First-principles data

BBB adsorbate on the Co/Si-terminated CoSi(100) facet by rev-vdW-DF2 (remark: the surface itself rearranges; an adsorbed atom has sunk below the surface) => closest B(ads)–Co(surf) contact 1.91 Å, closest B(ads)–Si(surf) contact 2.07 Å, longest boron-boron bond length in the adsorbate 1.72 Å
BHN(C(CH3)(NCH3))(CH3) adsorbed on the Co(0001) surface by rev-vdW-DF2 => closest B(ads)–Co(surf) contact 1.94 Å, closest H(ads)–Co(surf) contact 1.74 Å, closest N(ads)–Co(surf) contact 1.95 Å, closest C(ads)–Co(surf) contact 1.99 Å, intramolecular B–H bond length of the adsorbed species 1.29 Å, intramolecular B–N bond length of the adsorbed species 1.46 Å